Formula  Symmetry  Case  Method  Remark  Result
CrPt4Ni3  I4/mmm, #139  under uniaxial strain of -3.6% in the [001] direction  TM  -  density of states within about 0.2 eV of the Fermi energy 1.163 states/eV per atom; degree of spin polarisation around EF -16.99 %; highest spin magnetic moment among all atomic sites 2.268 μ_B
FeSeO  P21/c, #14  -  DFT-PBEsol  -  cell volume per atom 11.6 Å^3/atom
GdAu2Pb  Fm-3m, #225  -  r2SCAN+SOC  -  calculated bandgap 0.00 eV
MnCr2Co3  C2/m, #12  -  PBEsol+DMFT  -  largest lasting magnetic moment of any d shell in the paramagnetic regime 0.645 μ_B; maximum equal-time d-shell moment 2.126 μ_B; quasiparticle mass enhancement factor m*/mb 1.549
ScIr2Cd  Fm-3m, #225  -  PET-MAD-S 1.6 (machine-learned potential)  -  longitudinal sound speed in the polycrystalline material 4.534 km/s; transverse wave speed cT in a polycrystalline solid 2.423 km/s; elastic Debye temperature θD 316.5 K
Fe5Ga  P4/mmm, #123  using the Fe5Si cell parameters  AM05  -  density of states within about 0.2 eV of the Fermi energy 0.847 states/eV per atom; degree of spin polarisation around EF -20.86 %; highest spin magnetic moment among all atomic sites 2.432 μ_B
Rb2ScSbSe4  P2/m  -  SevenNet-0 (machine-learned potential)  without LO-TO splitting  ω_max(Γ) 186 1/cm
B5PAs3Sb  R3m, #160  -  GFN1-xTB (tight binding)  -  hole effective mass mh* harmonically averaged over directions 0.234 m₀
ZrV2Te4  C2/m, #12  -  DFT-PBEsol  -  cell volume per atom 23.8 Å^3/atom
Sr2CuO2I  R-3m, #166  under biaxial strain of -2.4% in the (0001) plane, other dimensions fixed  TASK  -  calculated lowest direct bandgap 3.440 eV
monoclinic NaHO  -  -  DFT-PBEsol  -  calculated bandgap 2.99 eV
C10H14O4Pt  P-1, #2  -0.8% isotropic strain within the (001) plane  HSE06+D3  -  calculated bandgap 3.58 eV
ZrMnIr  Imma, #74  +1.5% isotropic strain within the (001) plane  MS-PBEl  -  total magnetic moment per atom 0.00 Bohr magnetons per atom
Ir3CuAl4  P2/m, #10  -  DFT (LDA)  -  density of states within about 0.2 eV of the Fermi energy 0.350 states/eV per atom
Lu2FeGaC  P4/mmm  -  hybrid DFT (HSE06)  -  density of states within about 0.2 eV of the Fermi energy 0.406 states/eV per atom
Fe3Ni5  R-3m, #166  -  EAM (force field)  -  cell volume per atom 10.7 Å^3/atom